{"formula": "Pt6InGe", "sg": "I-42m", "xc": "rev-vdW-DF2", "electronic DOS in a window of about ±0.2 eV centered on the Fermi energy [states/eV per atom]": 0.511}
{"formula": "tetragonal Ag5Al", "sg": "P4/mmm, #123", "case": "uniaxial strain ∥ [100]: -0.75%", "xc": "DFT-LDA", "electronic DOS in a window of about ±0.2 eV centered on the Fermi energy [states/eV per atom]": 0.280, "strain energy E_s [meV atom⁻¹]": 0.118, "applied uniaxial stress (σ > 0 for tension) [GPa]": -0.740}
{"formula": "tetragonal Ni5ZnSe", "sg": "P4/mmm, #123", "xc": "AM05", "remark": "doubtful: the average over energy may be far from the value at the Fermi level itself, and can even change the other way", "electronic DOS in a window of about ±0.2 eV centered on the Fermi energy [states/eV per atom]": 0.428}
{"formula": "tetragonal LaScIn", "sg": "P4/nmm, #129", "xc": "DFT (PBEsol)", "electronic DOS in a window of about ±0.2 eV centered on the Fermi energy [states/eV per atom]": 1.698, "Hill-averaged shear modulus G_H [GPa]": 7.93, "Hill-averaged Young's modulus [GPa]": 22.64, "single-crystal elastic constant C11 [GPa]": 64.60, "single-crystal elastic constant C12 [GPa]": 38.72, "single-crystal elastic constant C13 [GPa]": 49.00}
{"formula": "trigonal Ba2SrIn2", "sg": "P-3m1, #164", "xc": "vdW-DF3-opt2", "electronic DOS in a window of about ±0.2 eV centered on the Fermi energy [states/eV per atom]": 0.773}
{"formula": "orthorhombic Cu2HgGeSe2Te2", "sg": "Fmm2, #42", "case": "biaxially strained by -0.8% in the (010) plane", "xc": "r2SCAN meta-GGA", "electronic DOS in a window of about ±0.2 eV centered on the Fermi energy [states/eV per atom]": 0.064, "strain energy E_s [meV atom⁻¹]": 1.032, "average in-plane stress (σ_xx + σ_yy)/2 (tensile > 0) [GPa]": -0.818}
{"formula": "hexagonal Ru4C2SSe", "sg": "P-6m2, #187", "xc": "HSE03+SOC", "electronic DOS in a window of about ±0.2 eV centered on the Fermi energy [states/eV per atom]": 0.464}
{"formula": "tetragonal Pt2GaSi", "sg": "P4/mmm, #123", "xc": "HSE06 hybrid DFT", "electronic DOS in a window of about ±0.2 eV centered on the Fermi energy [states/eV per atom]": 0.238, "mean Fermi speed [10⁵ m/s]": 10.23}